Simulation summary

When TiNbRu<sub>2</sub> (110) in P4/mmm, #123 (8.7 Å thick layer) is calculated with PBEsol, the density of states within about 0.2 eV of the Fermi level is 0.743 states/eV per atom. We ran PBE on β1-NiZn (110) (5.8 Å thick layer) and found that its density of states within about 0.2 eV of the Fermi level is 0.488 states/eV per atom. We ran PBE on HfTiN<sub>2</sub> in P4/mmm, #123 and found that its density of states within about 0.2 eV of the Fermi level is 0.378 states/eV per atom and its mean Fermi velocity is 7.844 10⁵ m/s. When NbMo (010) in Cmmm, #65 (9.1 Å thick layer) is calculated with PBEsol, the density of states within about 0.2 eV of the Fermi level is 0.898 states/eV per atom.